Computed values

B1 LiF (100)/orthorhombic Bi2MoO6 (110) interface by r2SCAN+rVV10 with HSE06 band edges → ΔEv (film relative to the substrate) -2.61 eV, ΔEc (film relative to the substrate) 6.19 eV
InAs/In0.125Al0.875As0.375Sb0.625 on In0.75Al0.25As(001) by HSE06 + SOC → ΔEc (second layer relative to the first layer) 1.25 eV, ΔEv (first layer relative to the second layer) -0.0651 eV, calculated energy gap of the first layer 0.316 eV, calculated energy gap of the second layer 1.50 eV
Tl3W4O12 (Im-3m) by DFT (r2SCAN) → bulk modulus 230 GPa
film of SiO2 (001) (I-42d) on polar orthorhombic ZrO2 (100), lattice match 3 by r2SCAN+rVV10 → W_sep 3.11 J/m2, minimum atom–atom distance between film and substrate 1.64 Å, interface dipole Δ 0.974 eV
film of cubic SrO (100) on t-HfO2 (001) by r2SCAN+rVV10 → W_sep 0.951 J/m2, minimum atom–atom distance between film and substrate 2.56 Å, interface dipole Δ -2.02 eV
film of face-centered cubic Al (111) on tetragonal MnAl (201), lattice match 4 by r2SCAN+rVV10 → W_sep 2.83 J/m2, minimum atom–atom distance between film and substrate 2.54 Å, contact potential difference -0.0829 eV
film of In on BAs (110) by r2SCAN with HSE06 band edges (remark: this method failed a lab check: a barrier's change between two contacts on one III–V crystal; this method failed a lab check: a barrier's change between two nitrides or other such compounds on Si or Ge) → n-type Schottky barrier 1.55 eV, p-type Schottky barrier 0.214 eV
ordered Mg0.5Zn0.5Te0.125S0.875 (F-43m) by DFT (r2SCAN) → atomic volume 22.2 A^3/atom
film of cubic Xe (111) on B1 KF (100) by r2SCAN+rVV10 → W_sep 0.117 J/m2, minimum atom–atom distance between film and substrate 3.86 Å, interface dipole Δ 0.0107 eV
ZrTaN2 (P63/mmc), partner: Zn(0001), face: (0 0 1) by r2SCAN+rVV10 → work of adhesion to Zn(0001) (r2SCAN+rVV10) 2.21 J/m2, wetting ratio with the zinc (0001) surface calculated using r2SCAN with the rVV10 van der Waals correction 1.85, interface energy with Zn(0001) (r2SCAN+rVV10) 1.23 J/m2
MnFeCoRh (1 0 0) (F-43m) by DFT (r2SCAN) → E_surf 2.40 J/m2
film of monoclinic MoTe2 (001) on rhombohedral BaTiF6 (11-20) by r2SCAN+rVV10 (remark: this method failed a lab check: work of separation) → W_sep 0.205 J/m2